First-principles data

Within PBEsol, K substituting for Cs in Cs2NaErF6 (I4/mmm) (1 in 6) (remark: not the ground state; doubtful: a reported test of magnetic order or of stability may not show what is said of it) is found to have a total magnetization of the cell of 9 μ_B.
Within LDA, the (010) surface of CaRhZn (Pnma) (4.4 Å film) (remark: doubtful: it includes the strain energy of another functional's geometry) is found to have a specific surface energy of 1.29 J/m^2.
The (100) surface of PdGeBi (C2/m) (17.5 Å film) was studied in r2SCAN, where its avg. NN distance rNN equals 2.618 angstrom, its film thickness t from the outermost nuclear positions equals 15.08 angstrom and its shortest interatomic contact equals 2.503 angstrom.
CuPd4O8 (R3m) was studied in WC (remark: doubtful: it includes the strain energy of another functional's geometry), where its formation energy equals -0.30 eV per atom.
Ge substituting for C in Ti4InSiC2 (P-6m2) (1 in 8) was studied in r2SCAN, where its electronic DOS in a window of about ±0.4 eV centered on the Fermi energy equals 0.412 states/eV per atom.
A film with its surfaces parallel to the (100) planes of Nb3W4Mo4 (about 14 Å thick (on the ordered crystal's own axes), with Al for the outermost W) was studied in HSE06, where its electronic DOS in a window of about ±0.2 eV centered on the Fermi energy equals 0.563 states/eV per atom.
A neutral Ge-on-Mo antisite in WMoGeSi3 (P4/mmm) (48-atom cell) was studied in HSE06, where its electronic DOS in a window of about ±0.4 eV centered on the Fermi energy equals 0.144 states/eV per atom.
Within PET-OMat-S (machine-learned potential), Ti4C2SSe (P-6m2) is found to have a formation energy of -1.18 eV per atom.
Bi at the Te position (6-fold site) in AgTeO3 (P2_1/m, No. 11) (1 in 8) was studied in r2SCAN, where its total magnetization of the cell equals 1 μ_B and its largest atomic spin magnetic moment equals 0.343 μ_B.
Within r2SCAN, Sb at the Se position (site 3 of 3) in ordered KTe0.5Se1.5 (P2_1/c, No. 14) (1 in 12) is found to have a total magnetization of the cell of 1 μ_B and a largest atomic spin magnetic moment of 0.124 μ_B.
a BiGaSe3(010) slab (P2_1/m, No. 11) (15.6 Å film) was studied in HSE06 (remark: doubtful: the cells may differ in a second way, such as a distortion that only some of them made, so their differences needn't come from the stated change), where its IP equals 5.62 eV.
A neutral interstitial H atom in U2IrC2 (I4/mmm, No. 139) (25-atom cell, from the pure elements) was studied in OFR2 (remark: doubtful: it includes the strain energy of another functional's geometry), where its defect formation energy equals -0.18 eV.
A film with its surfaces parallel to the (010) planes of VMo2 (about 11 Å thick ({110} on the underlying cubic axes)) was studied in PBEsol, where its electronic DOS in a window of about ±0.2 eV centered on the Fermi energy equals 0.872 states/eV per atom.
A neutral O self-interstitial in silver bismuth tungstate (C2/m, No. 12) (24-atom cell, from the pure elements) was studied in PBEsol, where its defect formation energy equals 1.19 eV.
Within PBEsol, a RbSrCl3(100) slab (Pnma, No. 62) (7.9 Å film) is found to have a conduction band minimum below the vacuum level of 2.10 eV.
Neutral antisite Ga on the P sublattice (site 1 of 2) in ordered Ga1.5Al1.5N2P (P3m1, No. 156) (36-atom cell, from the pure elements) was studied in PBEsol, where its defect formation energy equals 1.48 eV.